Computed values

When a free-standing (011) film of 7 cation layers cut from antipolar orthorhombic (Pbca) Hf0.5Zr0.5O2 (indexed on a 10.0 × 5.2 × 5.1 Å cell, Hf and Zr in alternate planes, bare) is calculated with LDA on r2SCAN+rVV10 geometries (remark: not checked against measurements), the surface energy σ (mean of both faces) is 1.97 J m⁻², the total energy relative to the bulk m-phase (P21/c) is 668.0 meV per cation, the energy of the parent bulk crystal relative to the bulk monoclinic (P21/c) phase is 26.8 meV per cation and the unsigned vacuum potential jump ΔV_vac between opposite faces is 0.03 eV. When a free-standing (100) film of 6 cation layers cut from antipolar orthorhombic (Pbca) HfO2 (indexed on a 10.0 × 5.2 × 5.0 Å cell, with 1 NH3 taken up on each face per 26 Å² cell) is calculated with HSE06 on r2SCAN+rVV10 geometries (remark: not checked against measurements), the surface energy σ (mean of both faces, relative to the crystal and free NH3 at 0 K) is 1.08 J m⁻², the relative energy ΔE taking the bulk m-phase (P21/c) and isolated NH₃ at 0 K as zero is 352.2 meV per cation, the energy of the parent bulk crystal relative to the bulk monoclinic (P21/c) phase is 57.8 meV per cation and the mean NH₃ uptake energy per molecule, relative to the adsorbate-free film (negative if downhill) is -1.436 eV. When a freestanding ZrO₂ membrane with (111) faces and 5 cation layers, derived from the monoclinic P21/c polymorph (each surface carrying 4 added H₂O per 49 Å²) is calculated with PBEsol on r2SCAN+rVV10 geometries (remark: the same calculation in r2SCAN+rVV10 missed its lab check), the surface energy σ (mean of both faces, relative to the crystal and free H2O at 0 K) is -0.23 J m⁻² and the mean H₂O uptake energy per molecule, relative to the adsorbate-free film (negative if downhill) is -1.166 eV.